Compound, Symmetry, System, Method, Remark, Result
3C-CSi, F4̄3m, Cr interstitial defect (Crᵢ), DD-RSH-CAM, a lower state may be missing; this method missed its lab check on levels, emission bandwidth at 300 K for electron capture by a center of charge +2 0.43 eV
2H-MoS₂, P6₃/mmc, Ru interstitial defect (Ruᵢ), DD-RSH-CAM, a lower state may be missing; a charge may not be stable; this method missed its lab check on levels, emission bandwidth at 300 K for electron capture by a center of charge +1 0.22 eV